Ta2Ge (Pnma), (100)-oriented surface, 6.8 Å slab
functional: r2SCAN+SOC
remark: doubtful: it includes the strain energy of another functional's geometry
surface energy: 3.06 J/m2

In6PSb5 (C2), (100)-oriented surface, 13.6 Å slab
functional: MS-PBEl
remark: doubtful: it includes the strain energy of another functional's geometry
surface energy: 0.36 J/m2

HfTaNbC3 (P4mm), neutral vacancy on the C sublattice (V_{C}) (next to 4 Nb and 2 Ta), 48 atoms per supercell
functional: HSE06
density of states within about 0.4 eV of the Fermi level: 0.236 states/eV per atom

Hf3Ru2Ir (P4/mmm), neutral vacancy on the Hf sublattice (V_{Hf}) (next to 8 Ru), 24 atoms per supercell
functional: r2SCAN
mean outward shift of the defect site's first shell of neighbours: 0.042 Å
largest shift of a host atom: 0.167 Å

Mg2Pt9Ga (P4/mmm), neutral vacancy on the Pt sublattice (V_{Pt}) (site 2 of 4), 24 atoms per supercell
functional: WC
density of states within about 0.4 eV of the Fermi level: 0.701 states/eV per atom

PtSeTe (P3m1), neutral vacancy on the Te sublattice (V_{Te}) (site 1 of 5), 45 atoms per supercell
functional: HSE06+D3(BJ)
density of states within about 0.4 eV of the Fermi level: 0.250 states/eV per atom

MgYCu2 (Fm-3m), Ti atom occupying an Y lattice site (Ti_{Y}), site fraction 1/8
functional: r2SCAN
lattice constant a: 6.563 Å
mean distance from the doped site to its 8 nearest neighbours: 2.577 Å
change in volume per atom: -2.387 %

RbK₂H₂F (#139), neutral Rb on the K site, 30-atom cell, from the pure elements
functional: LDA
remark: doubtful: it includes the strain energy of another functional's geometry
defect formation energy: -0.01 eV

Ni6In2C (P4/mmm), Cl substituting for C, 1 in 4
functional: HSE12
density of states within about 0.4 eV of the Fermi level: 0.381 states/eV per atom

Ti5Pd (Cmmm)
functional: PET-OMAD-S (machine-learned potential)
energy of formation: -0.21 eV/atom

SrTa2Nb2O6 (P4/mmm)
functional: r2SCAN
lattice constant a: 4.161 Å
lattice constant c: 8.077 Å

Pt2CuAl (I4/mmm), (100) surface, 4.0 Å film
functional: LDA
remark: doubtful: it includes the strain energy of another functional's geometry
surface energy: 2.25 J/m2

PtNiSi2 (P21/m)
functional: HSE06
calculated band gap: 0.00 eV

CrSiTe3 (R-3), sheet, layer number N = 1
functional: r2SCAN+D3(BJ)
cleavage energy: 0.32 J/m2

Zr2Cu2GeSiSb2 (P-4m2), neutral antisite Cu on the Si sublattice (Cu_{Si}), 32-atom cell, μi = μi(pure element)
functional: PBEsol
defect formation energy: 0.87 eV

Mg2Cd2ZnTe5 (I-4m2), neutral vacancy on the Zn sublattice (V_{Zn}), 50 atoms per supercell
functional: mBEEF
largest spin moment on one atom: 0.196 μB

YGaSe2 (R-3m), (11-20)-oriented surface, 8.1 Å slab
functional: HSE06
mean distance to the nearest neighbour: 2.785 Å
distance between the film's outermost nuclei: 6.226 Å
shortest distance between two atoms: 2.707 Å

NiAu, (001) film, thickness ≈ 14 Å
functional: LDA
density of states within about 0.2 eV of the Fermi level: 1.175 states/eV per atom
spin polarisation near the Fermi level: -59.79 %
largest spin moment on one atom: 0.470 μB

Ag2In2Sn (P4/mbm), (101)-oriented surface, 9.1 Å slab
functional: r2SCAN+SOC
remark: doubtful: it includes the strain energy of another functional's geometry
surface energy: 0.40 J/m2

HfZrTaTe6 (Cm)
functional: r2SCAN
remark: doubtful: it includes the strain energy of another functional's geometry
energy of formation: -0.78 eV/atom

RhAsTe, (001) film, ~12 Å thick, outermost As replaced by P
functional: HSE06
ionization energy: 5.11 eV

PdAuAg (C2), (100)-oriented surface, 4.6 Å slab
functional: r2SCAN
remark: doubtful
work function: 5.07 eV

HfNbInC (P-3m1), (11-20)-oriented surface, 6.4 Å slab
functional: HSE06
remark: doubtful: it includes the strain energy of another functional's geometry
surface energy: 2.33 J/m2

CsBeBr3 (R3m), Se atom occupying a Br lattice site (Se_{Br}), site fraction 1/27
functional: r2SCAN0
calculated widest gap near the Fermi level: 3.027 eV
calculated gap between filled and empty levels: 2.829 eV
net spin moment of the cell: 1 μB
largest spin moment on one atom: 0.531 μB

Ba3ZrRu2O9 (P63/mmc), neutral vacancy on the Ba sublattice (V_{Ba}) (site 1 of 2), 30 atoms per supercell
functional: r2SCAN-L
density of states within about 0.4 eV of the Fermi level: 0.491 states/eV per atom

Hf2TaSnS8 (P3m1)
functional: r2SCAN+D3(BJ)
density of states within about 0.4 eV of the Fermi level: 0.195 states/eV per atom

MgHgZn3Te5 (R3m)
functional: r2SCAN
lattice constant a: 4.434 Å
lattice constant c: 54.51 Å

LaAl3Ge2 (P63/mmc), Zn atom occupying an Al lattice site (Zn_{Al}) (7-fold site), site fraction 1/18
functional: rev-vdW-DF2
remark: doubtful: it includes the strain energy of another functional's geometry
substitution energy: 0.02 eV

Sc3O (P63/mcm), neutral O vacancy, 24-atom cell, O-rich
functional: LDA
remark: doubtful: it includes the strain energy of another functional's geometry
defect formation energy: 7.13 eV

CrAl3 (I4/mmm), Sb atom occupying a Cr lattice site (Sb_{Cr}), site fraction 1/8
functional: LDA
remark: doubtful: it includes the strain energy of another functional's geometry
substitution energy: 2.91 eV

AgCuF6 (R-3), Au substituting for Cu, 1 in 4
functional: r2SCAN+rVV10
net spin moment of the cell: 2 μB
largest spin moment on one atom: 1.048 μB

Sc2Co3Ga (P63/mmc), (10-10)-oriented surface, 8.6 Å slab
functional: r2SCAN
work function: 3.53 eV